[GGA-PBE] Ba2LaBiO6 (space group P21/c): density = 6.85 g/cm³, energy above competing phases = -64 meV/atom, cohesive energy = 5.29 eV/atom
[r²SCAN] CuNiTe2O8 (space group P21/c): magnetic moment = 0.00 μB/atom